hydroxylated (0001) surface of α-Al2O3 with a bridging OH density of 15.3 nm⁻², C atom (in a molecule with no bond to the surface; bonded to 3 H and C; one of 4 alike) of intact adsorbed SiH2(NEt2)2, adsorbed at an areal density of 0.73/nm² by HSE06 ΔSCF on r²SCAN+rVV10 geometries (remark: not checked against measurements) → ΔBE(C 1s) relative to the C bonded to 3 H and C in gaseous bis(diethylamino)silane -0.95 eV
reaction SiH2I2* → SiH2I* + I* on Ni-terminated δ-Ni2Si(100) (axes b < a < c) precovered with 5.7 I per nm², periodic surface cell of 1.05 square nanometres by r²SCAN+rVV10//rev-vdW-DF2 (remark: the same calculation in rev-vdW-DF2 missed its lab check on clean surfaces' barriers; a lower path, on which other bonds change too, may exist) → transition-state energy relative to the gas-phase reactant -0.48 eV, ΔΔE_TS (covered − clean, each vs. gas phase) 2.03 eV
process H2O + Si(OH)2(CH2OH)(OSiH3) → Si(OH)3(CH2OH) + SiH3(OH) in the aqueous phase, 1 M undissociated species in pure water, implicit solvent only by LC-ωPBE-D3(BJ)/SMD//B3LYP-D4 (remark: checked against only a few measurements) → Gibbs free energy of reaction at 25 °C 8.1 kJ/mol
4H-SiC, P(Si)–C(Si), polytype 4H, defect charge -1, local symmetry C1 by RPBE at r²SCAN's lattice (remark: further local modes may be missing) → smallest bond length r(P–C) at the defect centre 1.714 Å, ⟨d(C–C)⟩ over 3 C neighbors of the defect C 1.591 Å
TS for the homogeneous vapor-phase exchange of ligands that converts WBr5 and SiH2Cl2 into WBr4Cl and SiH2BrCl, S = 1/2 pathway by ωB97X-D3(BJ) → d(W–Br) of the breaking bond 2.59 Å, W-Br Mayer bond order (breaking bond) 0.64, d(Si–Cl) of the breaking bond 2.31 Å, Si-Cl Mayer bond order (breaking bond) 0.69, W···Cl separation in the nascent bond 2.50 Å, Mayer bond order of the forming W-Cl bond 0.56
uncoated MgO(100) substrate, ordered monolayer of the alcohol C18H38O (R-OH → RO* + H*, R = octadecyl, H* on a surface anion) by rev-vdW-DF2 (remark: not checked against measurements; a small difference, which magnifies errors; at one density or more, protons moved, so the layer isn't quite the equation's product) → differential reaction energy per molecule from 3.25 to 3.79 molecules/nm² (negative = favorable) -1.8 eV, differential reaction energy per molecule from 3.79 to 4.55 molecules/nm² (negative = favorable) -3.0 eV
dissociation of adsorbed HCOOH into adsorbed HCOO and H on I-precovered Mo(321) (5.4 I atoms per nm²), periodic surface cell of 1.11 square nanometres by optB88-vdW//rev-vdW-DF2 (remark: the same calculation in rev-vdW-DF2 missed its lab check on clean surfaces' barriers; any barrier to entering the layer is left out) → transition-state energy relative to the gas-phase reactant -0.22 eV
Dy2 O3 (space group Ia-3), point defect Ga(Dy), Wyckoff 8a site with 6 O neighbours, mean distance 2.28 Å, under the most favourable growth conditions, Δμ_Ga = -3.89 eV and Δμ_Dy = -7.83 eV relative to the elemental phases by r²SCAN with HSE06 band edges (remark: the guest's 4f shell is frozen; not checked against measurements) → ΔEf(q = +2) with the Fermi energy at the VBM 0.58 eV, ΔEf(q = 0) with the Fermi energy at the VBM 1.62 eV, E_form (EF at midgap) 1.62 eV
polar o-phase (Pca21) Hf0.5Zr0.5O2 (001) film with 6 layers of metal ions and vacuum on both sides, polar c axis, alternate Hf and Zr layers, 1 × 2 in-plane cell, OH⁻/H⁺ passivation (2 of each, OH⁻ on the positive face, H⁺ on the negative face), 2 Gd-for-Hf substitution and 1 O vacancy per 53 Å² cell, dopants in the outermost cation plane at the positive face by r²SCAN+rVV10 (remark: not checked against measurements; includes a lasting rearrangement of the host) → average change in bond vectors upon doping, cation layer 1 counted from the polarization-positive face 0.53 Å, average change in bond vectors upon doping, cation layer 2 counted from the polarization-positive face 0.22 Å, average change in bond vectors upon doping, cation layer 3 counted from the polarization-positive face 0.06 Å, average change in bond vectors upon doping, cation layer 4 counted from the polarization-positive face 0.02 Å, average change in bond vectors upon doping, cation layer 5 counted from the polarization-positive face 0.01 Å, average change in bond vectors upon doping, cation layer 6 counted from the polarization-positive face 0.00 Å
H migration in bulk Rh by rev-vdW-DF2 (remark: the same calculation in r2SCAN missed its lab check) → activation energy for interstitial H migration 0.39 eV
a-In-Zn-O (cation ratio In:Zn = 1:1), O atom (neighbours Zn at 1.98 Å (which has 4 O), In at 2.15 Å (5 O), In at 2.16 Å (5 O), Zn at 2.20 Å (5 O)), pristine structure from quench run 6, 1 eV line broadening, absolute energy scale set by the measured peak of ZnO by r²SCAN with half a core hole (remark: not checked against measurements; a learned potential made the glass) → O K-edge XAS peak cross-section (1st of 3 peaks) 0.66 Mb, absolute height of the 2nd of 3 peaks in the oxygen K-edge absorption spectrum 1.15 Mb, O K-edge XAS peak height (absolute cross section, 3rd of 3 peaks) 0.37 Mb
substrate-free ZrO2 film 6 cation layers thick, cut parallel to the (101) plane of the tetragonal P42/nmc crystal, Miller indices on a 3.6 × 3.6 × 5.2 Å lattice, bare, 1 Sn dopant(s) on Zr sites per 45 Å², dopants in the first cation plane by one-shot HSE06 on r²SCAN+rVV10 orbitals and geometries (remark: the same calculation in r2SCAN+rVV10 missed its lab check) → segregation energy from the film's middle (negative if favorable) -0.131 eV per Sn